DFT results

[r2SCAN+rVV10//rev-vdW-DF2] reaction 1/2 [RhCl(CO)2]2(g) + 1/2 H2O(g) → Rh(s) + 1/2 CO2(g) + 3/2 CO(g) + HCl(g) (remark: this method missed its lab check, putting depositions too far uphill): reaction energy without zero-point or thermal corrections = 1.38 eV, reaction free energy ΔG(T = 200 °C, pi = 1 bar for each gas) = -0.05 eV, reaction free energy ΔG(T = 300 °C, pi = 1 bar for each gas) = -0.31 eV, reaction free energy ΔG(T = 400 °C, pi = 1 bar for each gas) = -0.57 eV
[DFT (r2SCAN)] V_O defect in the interface region of a-Al2O3 on a-SiO2, 0.9 Å into the amorphous SiO2 from interface 1, total charge 0, reaction: Si-Si + H2 → Si-H + H-Si (remark: one path at one site in one model; not checked against measurements): energy change from the isolated neutral site and gaseous H2 to the initial state = -0.01 eV, transition-state energy relative to the isolated neutral site and gas-phase H2 = 2.64 eV, formation energy of the final state from the neutral site and gas-phase H2 = 0.86 eV
[transition-state theory on CCSD(T)//PBE0-D3(BJ)] gas-phase reaction Sc(OMe)3 + H2O → Sc(OH)(OMe)2 + MeOH (remark: not checked against measurements; the saddle lies below the separated products; the reactants first form a complex; the barrier from the reactants' complex may be much higher): log10 of the pseudo-first-order rate constant in s⁻¹ at 100 Pa of co-reactant and 200 °C = 6.8
[rev-vdW-DF2] CH3 adsorbed on the Mo(110) surface precovered with 2.7 × 10^14 CH2CHCH2/cm², cell cross-section 1.12 nm^2: net Bader charge of the adsorbate = -0.54 e, adsorption-induced work function shift Δφ = -0.14 eV, highest harmonic vibrational frequency of the adsorbate = 2815 cm-1
[rev-vdW-DF2] Cl:Si(001)-2×1, band of the antisymmetric Si-Cl stretch of Cl bonded to Si (2 modes per cell) at the reacting site after the step SiCl2(g) + Cl* → SiCl3* (at a surface Ge atom next to Si), supercell cross-section 2.4 nm² (remark: the product may have lower forms): intensity-weighted average harmonic wavenumber = 566 cm-1
[transition-state theory on optB88-vdW//r2SCAN+rVV10] bare Cu(111), reaction Ru(tmm)(CO)3 → Ru(tmm)(CO)2* + CO* (Ru(tmm)(CO)3 = tricarbonyl(trimethylenemethane)ruthenium) at a full inhibitor layer of hexafluoroacetylacetone (enol) (bound by Hhfac → C5HO2F6* + ½ H2; 2.7 per nm²), 1.48 nm² cell, gas at 10 Pa (remark: not checked against measurements; a higher saddle may lie on the way; a product has no bond to the surface, and might desorb; from a constrained structure, not a true saddle; the inhibitors move aside, over an unknown barrier; with estimated vibrations): log kb (base 10, backward reaction, s⁻¹) at 250 °C = 3.8
[r2SCAN+rVV10] glassy InGaZnO4, one H2 molecule, diffusion bottleneck of a single cell, in an Ga3In1O4 ring, centered 1.88 Å from the closest atom of the guest-free glass, closest contact d(H–O) = 1.95 Å (remark: not checked against measurements; a learned potential made the glass; for the intact gas, which may also react with the glass): permeation barrier (highest point on the lowest-barrier path through the glass, relative to the free gas) = 1.65 eV, energy barrier for diffusion along the easiest path through the glass (highest point minus lowest-energy site) = 1.76 eV, zero-point energy correction to the permeation barrier = 0.18 eV
[PBEsol on r2SCAN geometries] interstitial Sr atom in amorphous hydrogenated silicon nitride, a-SiN:H, containing 20 at.% H, charge state 0, averaged over cells (remark: not checked against measurements; the glass is a bond-switching model; a lower path may be missing; the guest binds to a flaw of the glass in some cells): activation barrier for moving 10 Å from the ground-state site = 3.40 eV
[ωB97M-V/SMD//B3LYP-D4] the aqueous cleavage of the Zn-O bond of Zn(OH)(H2O)2-OZn(OH)(H2O)2 (a cluster model of an oxide of In, Ga, Zn or Sn, such as IGZO or ITO) by acid hydrolysis with H3O⁺, 3 further explicit waters, etchant at 1 mol/L, hydrolysis (remark: this method missed its lab check; the change with temperature is unreliable; a structure keeps a stray imaginary mode; the metal has fewer neighbors than in many solids, so may react far more easily than its film; the metal may hold too few waters; ωB97M-V's barriers on metals are below measured ones; forms with a further bridge, which can be much lower, were left out): ΔG‡ at 80 °C (maximum rise in G from the reactants or any prior minimum) = 29.1 kJ/mol, common logarithm of the transition-state theory (TST) rate per bond per second in 1 molar etchant at 80 °C = 8.6, ΔG‡ at 160 °C (maximum rise in G from the reactants or any prior minimum) = 30.1 kJ/mol, common logarithm of the transition-state theory (TST) rate per bond per second in 1 molar etchant at 160 °C = 9.3
[r2SCAN+rVV10] Si0.5Ge0.5(100), with OH on each dimer's Si and H on its Ge, on alternate sides of the row, band of the Si-O stretch of OH bonded to Si (mixed with the bend of OH bonded to Si; motion of the slab's own bonds; the lower in wavenumber of 2 such; 4 modes per cell), 1.2 nm² cell (remark: one random arrangement of the alloy): average bond length for the stretching mode = 1.660 Å, Cartesian spring constant between the bonded atoms along the internuclear axis = 24.2 eV/Å², participation of the named motion in the band = 64 %
[optB88-vdW//r2SCAN+rVV10] pristine TiN(100), reaction [CHO2]* + MoCl5 → Cl* + [CHO2]MoCl4* at a full inhibitor layer of HCOOH (bound by HCOOH → CHO2* + ½ H2; 5.6 per nm²), simulation cell cross-section 1.78 nm² (remark: not checked against measurements; its electronic state is in doubt): energy change of reaction from isolated reactants to adsorbed products = -1.27 eV
[transition-state theory on optB88-vdW//r2SCAN+rVV10] amorphous SiO2 surface with an OH density of 4.1 nm⁻², MoO2Cl2 adsorbed on a full inhibitor layer of ethanol (bound by EtOH + OH* → C2H5O* + H2O; 3.4 per nm²), less one molecule per cell,, in-plane cell area 1.45 nm², pressure of the gas 10 Pa (remark: not checked against measurements; one patch of a glass that a learned potential made; the slab has a lower form; with estimated vibrations): lg θeq for molecular adsorption at 400 °C, with no reactions considered = -7.9
[ωB97M-V//ωB97X-D3(BJ)] the gas-phase dissociative ionization e⁻ + WO(NMe2)2 → WO(NMe2) + NMe2⁺ + 2 e⁻ (remark: not checked against measurements; a ground state's spin is unsure; the ion is taken intact, though it has a lower isomer): thermochemical reaction threshold ΔE(0 K) = 13.02 eV
[DFT (PBEsol)] polar o-ZrO2 co-doped on the cation sublattice with Y (12.5%) and Nb (12.5%), zero external stress, random alloy modelled by one Zr24Y4Nb4O64 SQS (remark: not checked against measurements): bulk modulus (Voigt–Reuss–Hill average) = 187 GPa, shear modulus (Voigt–Reuss–Hill average) = 95 GPa
[DD-r2SCAN] GaAs, pair made of a hydrogen interstitial defect and boron incorporated on the gallium sublattice (H_{i}–B_{Ga}), lowest-energy configuration for each charge state: (1+/0) level relative to the valence band maximum = 0.33 eV, d(ET − EV)/dp, +1/0 level = 12 meV/GPa, pressure coefficient of the depth of the (+1/0) charge transition level below the conduction band edge = 101 meV/GPa
[optB88-vdW//rev-vdW-DF2] adlayer of acac on Sc/Si-terminated ScSi(010) (axes c < a < b), 1.6 nm² cell, acac: acetylacetonate (remark: not checked against measurements): integral formation energy per adsorbate at 0.6 nm⁻² coverage, vs. CH4(g), H2O(g) and H2(g) = 1.87 eV, integral formation energy per adsorbate at 2.5 nm⁻² coverage, vs. CH4(g), H2O(g) and H2(g) = 1.72 eV, integral formation energy per adsorbate at 3.1 nm⁻² coverage, vs. CH4(g), H2O(g) and H2(g) = 1.84 eV
[r2SCAN+rVV10] a shorted capacitor of wurtzite Al0.67Sc0.33N (0001) between Ti-ended TiN(111) electrodes, 8 cation planes thick, ordered alloy with zigzag chains of the rarer cation, rock-salt TiN strained to fit the film, abrupt single-domain model, with 2/3 N added for each outermost cation at its top interface, polarized toward the top interface, at the interface that the polarization points away from (remark: not checked against measurements; the electrode is strained by up to 5.6%): distance between the film's outermost cation plane and the first electrode plane = 2.46 Å, Δz_buckling (first electrode layer) = 0.08 Å, net charge of the nearer electrode half by Bader partitioning, normalised to interface area = 5.88 e/nm², mean QTAIM charge of the outermost N atoms in the film = -2.18 e, z(outermost N) − z(outermost cations) in the film (z pointing outward) = 0.86 Å
[ωB97M-V//ωB97X-D3(BJ)] gaseous ZrOI⁻, singlet, anion of: iodooxozirconium (remark: spin-contaminated): E(triplet) − E(singlet) = 0.15 eV
[HSE06-D3(BJ)//r2SCAN+rVV10] wz-CoO(0001) with 5.7 bridging OH nm⁻², as a model of the native oxide on cobalt, reaction [C6H5N]H* + HfCl4 → [C6H5N]HfCl3* + HCl at a full inhibitor layer of aniline (bound by aniline + OH* → C6H6N* + H2O; 3.6 per nm²), simulation cell cross-section 1.40 nm² (remark: not checked against measurements; other bonds change too): overall reaction energy, separated reactants to separated products = 1.31 eV
[RPBE on rev-vdW-DF2 geometries] single Zn atom on free-standing monolayer 1H-TaS2 with a single Ta vacancy (remark: not checked against measurements; leaving the opening costs more): cross-layer diffusion barrier from the global-minimum site = 1.02 eV
[ωB97M(2) with measured sublimation enthalpies and rev-vdW-DF2's formation energy of the solid] MoSi2(s) formation via Mo(C6H6)2(g) + 2 SiH4(g) → MoSi2(s) + 2 C6H6(g) + 4 H2(g) (remark: the same calculation in ωB97M-V missed its lab check): change in enthalpy on reaction, ΔH, at 298 K = -3.07 eV
[hybrid DFT (HSE06)] hexagonal Rh6Sn5B2 (space group P-62m, hexagonal), geometry optimized at the r²SCAN level: Sharvin conductance per unit area through the (0001) plane = 0.346 ×10¹⁵ S/m², Sharvin conductance per unit area through the (10-10) plane = 0.305 ×10¹⁵ S/m², Sharvin conductance per unit area through the (11-20) plane = 0.313 ×10¹⁵ S/m², Sharvin conductance per unit area through the (10-11) plane = 0.323 ×10¹⁵ S/m²
[CCSD(T)//PBE0-D3(BJ)] gas-phase reaction In(allyl)Cl2 → InCl2 + allyl (remark: not checked against measurements; the program warned about an electronic state): bond dissociation energy at 298 K (as an enthalpy) = 199.5 kJ/mol
[PBEsol on HSE06 geometries] Si3N4 on polar-face Al0.25Ga0.75N, N vacancy (charge +2; spin moment 1 μB; 1.8 Å into the amorphous Si3N4 from the interface at the N face (000-1) of Al0.25Ga0.75N; nearest its centre are Si at 1.8 Å, N at 2.7 Å and N at 2.8 Å) in a stack (remark: atoms' shifts narrowly missed their lab check; one small model of the interface): initial-state N 1s binding energy shift due to the defect, for a single atom 3.1 Å from the defect centre = 0.64 eV, initial-state Si 2p binding energy shift due to the defect, for a single atom 3.1 Å from the defect centre = 0.73 eV, mean initial-state N 1s core-electron binding energy shift (ΔCEBE) induced by the defect on 2 atoms lying 3.2 Å from its centre, the lower in value of 2 classes at that radius = 0.43 eV, defect-induced N 1s BE shift without final-state effects (one atom 3.2 Å from the defect center, higher signed value of the 2 site types there) = 1.27 eV, initial-state Ga 2p binding energy shift due to the defect, for a single atom 3.2 Å from the defect centre = 0.67 eV, initial-state N 1s binding energy shift due to the defect, for a single atom 3.3 Å from the defect centre = 0.56 eV
[DFT (r2SCAN)] Ta substituting for Ni at the Σ5 (310)[001] symmetric tilt grain boundary in CsCl-type NiAl, 1.29 solute atoms per nm²: min. Ta-Ni interatomic distance, d_min = 2.64 Å, min. Ta-Al interatomic distance, d_min = 2.66 Å, segregation-induced normal expansion of the grain boundary, relative to the undecorated boundary = 0.12 Å
[r2SCAN ΔSCF on r2SCAN+rVV10 geometries] bare β-Si3N4 (10-10) surface, surface Si atom (bonded to 4 N; 0.7 Å below the surface's top heavy atom; one of 12 alike) (remark: its lab check passed, but had no case like this): binding energy Eb of the silicon 2p3/2 level with respect to the vacuum level on a scale anchored to one measured peak = 106.92 eV, Si 2p3/2 binding energy shift relative to the substrate peak = -0.47 eV, initial-state contribution to the substrate-referenced silicon 2p3/2 binding-energy shift = -0.56 eV, final-state term of ΔEB(Si 2p3/2) relative to the substrate peak = 0.09 eV
[ωB97M-V//ωB97X-D3(BJ)] gas-phase dissociative ionization e⁻ + BMe3(OH2) → BMe2(OH2)⁺ + CH3 + 2 e⁻ (remark: not checked against measurements): thermochemical reaction threshold ΔE(0 K) = 8.83 eV
[r2SCAN on r2SCAN+rVV10 geometries] gaseous butanal, C atom (bonded to 3 H and C), single molecule in vacuum: Bader charge on C in the ground state = 0.00 e, QTAIM charge of C in the presence of the core hole, including the hole's charge = -1.11 e
[transition-state theory on r2SCAN-D4//PBE0-D3(BJ)] gas-phase reaction ZrCp2Cl2 + HF → ZrCp2FCl + HCl (remark: not checked against measurements; the barrier from the reactants' complex may be much higher): log10 of the pseudo-first-order rate constant in s⁻¹ at 100 Pa of co-reactant and 200 °C = 2.0, log10 of the pseudo-first-order rate constant in s⁻¹ at 100 Pa of co-reactant and 300 °C = 2.0, log10 of the pseudo-first-order rate constant in s⁻¹ at 100 Pa of co-reactant and 400 °C = 2.0
[LAK] N_O in a stack of (010)-oriented m-ZrO2 between (001)-oriented TiN electrodes with an O excess of 5.5 nm⁻², in the m-ZrO2 dielectric, 4.6 Å from the terminating plane of the electrode at interface 1, first shell of 3 Zr, density per area 9.2×10¹³ cm⁻² (remark: one site in one model): charge state adopted at the electrode's Fermi energy = -1 e, Bader electron transfer from the defect to the electrode = -0.35, net atomic charge of N from Bader analysis = -1.64 e
[hybrid DFT (HSE06)] H doping on the O site in an amorphous HfO2 capacitor stack with Pt(111) electrodes on both sides, site coordinated to 2 Hf and 1 Pt, 1.9 Å from the electrode's surface plane at interface 1, 9.9×10¹³ cm⁻² (remark: one site in one model; the defect moves or rebonds away from this site; includes a wider rearrangement of the stack; run without spin; not checked against measurements): formation energy at the metal gate Fermi level, chemical potentials from H2 and O2 molecules = 1.39 eV
[ωB97M(2) with measured sublimation enthalpies and rev-vdW-DF2's formation energy of the solid] reaction Ta((CH3)3CN)(N(CH3)2)3(g) + 2 SiHCl3(g) → TaSi2(s) + CH3C(CH2)CH3(g) + 2 CH3NCH2(g) + 2 HCN(g) + 3/2 H2(g) + 6 HCl(g) (remark: the same calculation in ωB97M-V missed its lab check): change in enthalpy on reaction, ΔH, at 298 K = 10.32 eV